amorphous Ga-Zn oxide (Ga:Zn = 1:2), O atom (bonded to 1 Ga and 2 Zn; 3.03 Å from the defect) at interstitial H (charge -1; as H on metal; nearest metals Zn at 1.7 Å, Ga at 1.7 Å, Zn at 2.7 Å, Zn at 3.0 Å and Zn at 3.1 Å) / LAK on r2SCAN geometries (remark: such values missed their lab check; a learned potential made the glass; usually not the lowest form at this charge) / oxygen-17 quadrupolar coupling C_Q 4.58 MHz
cubic yttrium oxide (No. 206), $\mathrm{Zr_{Y}}$–$\mathrm{Ca_{Y}}$ center, in its lowest form at each charge / HSEsol (remark: not checked against measurements) / lowest principal elastic dipole moment at charge 0 (positive sign: defect expands the lattice) -6.4 eV / middle principal value of the elastic dipole tensor P$_{ij}$ at q = 0 (positive = expands the crystal) -5.1 eV / highest principal component of the elastic dipole tensor, P$_{max}$ (charge state 0, positive for expansion of the host) -3.5 eV
the aqueous cleavage of the Ti-N bond of Ti(OH)3-NHTi(OH)3 (a cluster model of the oxidised surface of a nitride of Ti) by HF, 3 further explicit waters, etchant at 1 mol/L, a path on which the metal first binds the new group / ωB97M-V/SMD//B3LYP-D4 (remark: this method missed its lab check; no saddle was found, so a constrained structure stands in for it; includes the metal's uptake of water; the metal may hold too few waters; forms with a further bridge, which can be much lower, were left out) / relative free energy of TS2 at 25 °C (Ti-N cleavage, separated reactants taken as zero) -45.5 kJ/mol
hydroxylated α-Al$_2$O$_3$(0001) with a bridging OH density of 15.3 nm⁻², band of the Al-O stretch of OH bonded to two Al (mixed with the bend of OH bonded to two Al; one mode per cell) at the reacting site after the step O-H* + SiPh(OMe)3 → O-SiPh(OMe)2* + MeOH, 1.4 nm² cell / rev-vdW-DF2 (remark: not checked against measurements; the product may have lower forms; less sure, as it couples to atoms that were held) / IR band intensity per simulation cell (electric field along the surface normal) 6.1 km/mol
a-SiO$_2$ (4.1 OH/nm²), gain peak (mostly the O-H stretch of hydrogen-bonded OH bonded to Si) in the infrared difference spectrum (after less before, reacting groups only, field normal to the surface, 20 cm-1 line width) of the step O-H* + (O)2MoCl3* → (O)3MoCl2* + HCl (earlier: MoCl5 binds at O-H and loses Cl as HCl, then the grafted group loses Cl as HCl to another O-H), 1.5 nm² cell / r2SCAN+rVV10 (remark: not checked against measurements; one small patch, and a learned potential made the glass; noisy force constants; the product may have lower forms) / infrared intensity per cell of a single line as high as the gain peak 8.5 km/mol
Mg_Al at the Σ3 (112)[1$\bar{1}$0] STGB in CsCl-type RhAl, one solute atom per 0.87 nm² / RPBE (remark: not checked against measurements) / Rice-Wang change in cleavage work per impurity atom (negative when embrittling), impurity at its minimum-energy site on either cleaved surface -0.24 eV
hafnium nitride (No. 225), C bound to the Hf vacancy, C next to 1 N, host N displaced off the lattice sites / r2SCAN (remark: not checked against measurements) / E$_b$ of interstitial C to the vacancy (no ZPE, E$_b$ > 0 for attraction) 0.67 eV / interstitial C–vacancy binding energy including zero-point energy (positive = attractive) 0.64 eV
rutile germanium dioxide, $\mathrm{Au_{Ge}}$, net spin 0 μB at charge +1 and 1 μB at charge 0, in a metastable form at charge 0 / DD-r2SCAN (remark: the carrier changes its orbital on the way; from an extrapolated curve; such barriers missed their lab check, and real ones can be far lower) / E$_b$,n (classical, CC diagram, q = +1 before capture) 0.40 eV